First-principles data

At the HSE level, copper gold oxide (Cu4Au2O7) (C2) shows a calculated least direct gap of 0.82 eV. According to HSE, ordered HgI0.5Br0.5 (I4mm) has a calculated least direct gap of 3.12 eV. According to r²SCAN, magnesium aluminum telluride (MgAl2Te4) (I-4) has a calculated least direct gap of 2.69 eV. At the HSEsol level, cesium gold telluride (CsAu3Te2) (P-3m1) shows a calculated least direct gap of 2.81 eV, a density of 7.88 g/cm³ and an energy above competing phases of 5 meV/atom. At the HSE level, calcium copper oxide (CaCu3O4) (Cmmm) shows a calculated least direct gap of 3.37 eV. According to HSE, barium zirconium oxide (Imma) has a calculated least direct gap of 4.74 eV. As measured, BaZrO3 (cubic perovskite, Pm-3m) has a smallest direct gap of 5.3 eV (Γ-Γ). At the r²SCAN+U level, vanadyl arsenate (Cc) shows a calculated least direct gap of 2.33 eV. According to HSEsol, rubidium lithium aluminum selenide (RbLiAl2Se4) (Cc) has a calculated least direct gap of 3.83 eV and a density of 3.59 g/cm³. According to r²SCAN+D4, Br3ClO3S2 (P3) has a calculated least direct gap of 1.55 eV. According to HSE, Br2I3Nb (P-1) has a calculated least direct gap of 1.71 eV. At the HSE level, the K-Pd-Bi compound K2PdBi2 (Cmcm) shows a calculated least direct gap of 0.84 eV. According to HSE, MgCdS2 (Pna21) has a calculated least direct gap of 3.37 eV. According to r²SCAN+D4, (SCl3)(SO3Cl) (P3m1) has a calculated least direct gap of 1.71 eV. At the HSE level, GeHfLi4N4 (P2_1/m) shows a calculated least direct gap of 3.43 eV. At the r²SCAN+U level, manganese(III) arsenate (P-1) shows a calculated least direct gap of 1.68 eV. At the HSE level, Li5NS (P6_3/mmc) shows a calculated least direct gap of 3.93 eV. According to r²SCAN+rVV10, cesium manganese zinc antimonide (CsMn2Zn2Sb3) (P6_3/mmc) has a calculated least direct gap of 0.88 eV. At the HSE level, GeO5PbTi (Aem2) shows a calculated least direct gap of 4.07 eV. According to r²SCAN, Ba2O6Ra (I4/mmm) has a calculated least direct gap of 2.74 eV. According to rev-vdW-DF2, GeICl (P4mm) has a calculated least direct gap of 1.04 eV. At the HSEsol level, NaAgSnSe2 (P4/nmm) shows a calculated least direct gap of 0.66 eV, a density of 5.80 g/cm³ and an energy above competing phases of 29 meV/atom. At the HSE level, strontium cadmium oxide (Sr3CdO4) (R-3m) shows a calculated least direct gap of 3.98 eV. At the HSE level, zinc indium gallium sulfide (ZnInGaS4) (P6_3mc) shows a calculated least direct gap of 0.77 eV. According to HSE, F4K2OTc (P4/mmm) has a calculated least direct gap of 3.31 eV and a density of 3.16 g/cm³.